DFT results

crystal & symmetry & case & method & remark & result & measured \\
\hline
HfZr4N & P-1 & (110) surface, 3.7 Å film & r2SCAN & - & vacuum work function 3.43 eV & - \\
(100)-oriented NiPt$_{2}$Ta surface & Pmmn & 4.4 Å slab & SG4 & - & electronic DOS in a window of about ±0.2 eV centered on the Fermi energy 0.979 states/eV per atom & - \\
AsIn$_{4}$P$_{2}$Sb & P3m1 & $\mathrm{Ga_{In}}$ center (next to 3 P and 1 Sb), substituted fraction x = 1/16 & PBEsol & - & calculated HOMO-LUMO energy gap ΔE$_{HL}$ 0.000 eV & - \\
AlCoSi & F$\bar{4}$3m & $\mathrm{Ga_{Co}}$ center, substituted fraction x = 1/8 & HSE06 & - & ΔE$_{sub}$ 0.22 eV & - \\
(10$\bar{1}$0)-oriented Al$_{3}$NiSc$_{3}$Si$_{2}$ surface & P$\bar{6}$2m & 11.3 Å slab & HSE06 & - & electronic DOS in a window of about ±0.2 eV centered on the Fermi energy 0.212 states/eV per atom & - \\
GeP & R3m & - & HSE06+D3(BJ) & doubtful: it includes the strain energy of another functional's geometry & ΔE$_{f}$ 0.01 eV per atom & GeP (C2/m): formation enthalpy -21 kJ/mol (298.15 K) \\
C$_{5}$Hf$_{2}$Zr$_{3}$ & C2/m & $\mathrm{N_{C}}$ center (next to 4 Hf and 2 Zr), substituted fraction x = 1/15 & PBEsol & - & ΔE$_{sub}$ -2.29 eV & - \\
chalcopyrite GaInSb$_{2}$ & - & - & PET-MAD-S 1.6+D3(BJ) (machine-learned potential) & - & ΔE$_{f}$ -0.20 eV per atom & - \\
Pd$_{6}$ScSn$_{2}$ & P$\bar{6}$2m & - & SevenNet-0 (machine-learned potential) & - & atomic volume 17.1 Å3/atom & - \\
HfZrSnN & P-6m2 & neutral Zr interstitial, 32-atom cell & r2SCAN & - & electronic DOS in a window of about ±0.4 eV centered on the Fermi energy 0.420 states/eV per atom & - \\
tetragonal O$_{4}$TiZn$_{2}$ & - & vanadium on the titanium site, substituted fraction x = 1/4 & r2SCAN+D3(BJ) & - & net μ$_{spin}$ per cell 1 μB; largest local magnetic moment (spin contribution) 0.848 μB & - \\
Zr3PtNi2Zn3 & P-62m & - & PBEsol & - & electronic DOS in a window of about ±0.2 eV centered on the Fermi energy 0.714 states/eV per atom & - \\
Cd$_{8}$SeTe$_{7}$ & P3m1 & - & HSE06 & - & calculated widest DOS gap near the Fermi level E$_{F}$ 1.310 eV; calculated HOMO-LUMO energy gap ΔE$_{HL}$ 1.310 eV & - \\
OPb$_{3}$Sn & Pm$\bar{3}$m & - & r2SCAN & - & ΔE$_{f}$ -0.32 eV per atom & - \\
Al$_{3}$InSb$_{4}$ & Cm & - & PBEsol & - & atomic volume 30.5 Å3/atom & - \\
AuSbSn & F$\bar{4}$3m & - & AM05 & doubtful & electronic DOS in a window of about ±0.4 eV centered on the Fermi energy 0.472 states/eV per atom & - \\